PBE gives Na4LiF5 (C2/m, No. 12) a net magnetic moment μ of 0.00 μ_B/atom. r2SCAN+U predicts that SrLa3ZnNiO8 (Cm, No. 8) has a cell volume per atom of 13.3 Å3/atom. r2SCAN+rVV10 predicts that Tl2CaTe2 (R-3m, No. 166) has a crystallographic density Dx of 6.86 g/cm3 and a cohesive energy of the solid of 3.33 eV per atom. r2SCAN predicts that MoPt2Al7 (P4mm, No. 99) has a largest atomic magnetic moment of 0.75 μB, a magnetization of 0.00 T, an absolute DOS spin polarization at EF of 0.0 % and an energy by which FM order is favored over the best competing order of -4 meV per magnetic atom.